Computed values

| crystal | system | functional | remark | ⟨ICOHP⟩ of Br–Ge bonds, added Br bound to 1 Ge [eV] | ICOBI_avg (Br–Ge) for added Br with 1 Br–Ge bonds |
|---|---|---|---|---|---|
| initially bare Ge(100), with buckled dimers (p(2×2)), after adsorbing 4.7 Br per nm² | 1.28 nm² cell | r2SCAN+rVV10 | from a provisional projection | -5.83 | 0.93 |